First-principles data

OH-terminated amorphous SiO2 (4.1 OH nm⁻²), band of the bend of CH bonded to two C and Ru (the 4th highest in wavenumber of 4 such; 6 modes per cell) at the reacting site before the step O-H* + O-Ru(C5H5)* → (O)2Ru* + CpH (earlier: RuCp2 binds at O-H and loses Cp as CpH), in-plane cell area of 1.5 nm² / DFT-PBEsol (remark: not checked against measurements; one small patch, and a learned potential made the glass; rough, from few k-points) / IR intensity per cell summed over both in-plane directions: 210 km/mol
HfO2 in Pca21, Sr on Hf's site next to Ta on Hf's site, charge -2, spin 1/2, about C1 symmetry, nucleus: O with 3 Hf at 2.12 to 2.28 Å and 1 Ta at 2.15 Å, 2.15 Å from the atom with the most spin / DD-PBE0 on HSE06 geometries (remark: the electron may be partly the host's own) / isotropic hyperfine parameter a for ¹⁷O: 1.43 MHz / anisotropic ¹⁷O hyperfine coupling constant b (A∥ = a + 2b): -3.37 MHz / ¹⁷O C_Q: -1.10 MHz / integrated spin magnetization in the atom's Voronoi volume: 0.039 electrons